Calculated properties

Formula  Symmetry  Functional  Energy of mixing from Mo3Rh and Mo3Co in the Pm-3n structure [meV/atom]  Poisson's ratio (Hill average)  Longitudinal speed of sound in a polycrystal [km/s]  Transverse speed of sound in a polycrystal [km/s]  Elastic Debye temperature [K]
Mo6CoRh  Pm-3  GGA-PBEsol  6.093  0.323  6.368  3.254  444.6